Computed values

DFT-HSE06 run on monoclinic V₁₁Ru (C2/m), titanium atom occupying a vanadium lattice site (site 1 of 5), on 1 of 22 sublattice sites finished: density of electronic states g(E) within roughly 0.4 eV on either side of the Fermi level = 0.986 states/eV per atom
PET-MAD-S 1.6 (machine-learned potential) run on CaMg2ZnN (P4/mmm) finished: Debye characteristic temperature from elastic data = 488.0 K
MS0 run on monoclinic CdBe₂Se₃ (Cc) (remark: doubtful: it includes the strain energy of another functional's geometry) finished: E_f = -0.78 eV atom⁻¹
DFT-PBEsol run on LiCaSb (Pnma), Mg substituting for Li, 1 in 8 finished: calculated ε(lowest unoccupied) − ε(highest occupied) = 0.000 eV
DFT-HSE06 run on trigonal Fe₂Si (diiron silicide) (P3̄m1) finished: net spin moment = 1.48 μB/atom
DFT-PBEsol run on trigonal ordered Cd₀.₁₂₅Zn₀.₈₇₅O (P3m1), neutral native oxygen interstitial, 48-site supercell, all Δμ = 0 relative to the elemental phases finished: formation energy = 1.40 eV
DFT-PBEsol run on rhombohedral ZnAlAsSe (R3m) finished: atomic volume = 22.6 Å³ per atom
PET-OMAD-S (machine-learned potential) run on rhombohedral ordered Sn₀.₂Ge₀.₈S₀.₆Te₀.₄(112̄0) surface (R3m), slab thickness = 6.0 Å finished: surface energy per unit area = 0.45 J/m^2
LDA+U run on hexagonal LiNbO₂ (lithium niobite) (P6₃/mmc) finished: calculated largest gap near E_F = 1.622 eV, calculated ε(lowest unoccupied) − ε(highest occupied) = 1.622 eV
DFT-PBEsol run on tetragonal Sr₃Al₂O₆ (tristrontium aluminate) (I4/mmm), (101) slab, slab thickness = 3.7 Å finished: conduction band minimum below the vacuum level = 2.22 eV
rVV10 run on monoclinic Sb₆S₄Se₂Te₃ (Cm), ultrathin sheet, 1 layer thick finished: CBM effective mass = 0.12 m_0
DFT-HSE06 run on tetragonal La₂Ni₂Sn(100) surface (P4/mbm), slab thickness = 7.5 Å (remark: doubtful) finished: density of electronic states g(E) within roughly 0.2 eV on either side of the Fermi level = 0.557 states/eV per atom
DFT-PBEsol run on trigonal PtNi₂Al₃(101̄0) surface (P3̄m1), slab thickness = 3.6 Å finished: work function Φ = 4.33 eV
DFT-r2SCAN run on TiMn2Ga3, (100) film, about 8 Å thick ({110} on the underlying tetragonal axes), with Zn for the outermost Ga (remark: doubtful) finished: work function Φ = 4.31 eV
DFT-r2SCAN run on orthorhombic ordered In₀.₇₅Al₀.₂₅As₀.₇₅Sb₀.₂₅ (Pmm2), neutral aluminum antisite on the antimony site, simulation box of 32 atoms finished: mean radial shift ⟨Δr⟩ of the defect's first neighbours (negative if inward) = -0.076 Å, maximum host-atom displacement Δr_max = 0.201 Å
DFT-PBEsol run on cubic SrMoF₆ (Fm3̄m), chlorine atom occupying a fluorine lattice site, on 1 of 24 sublattice sites finished: substitution energy = 2.13 eV